First-principles data

With r²SCAN, we obtain for a slab cut parallel to the (101) plane of TaAl6 (~8 Å thick ({771} of the parent cubic lattice), outermost Al replaced by Ga) a density of states within about 0.2 eV of the Fermi level of 0.504 states/eV per atom.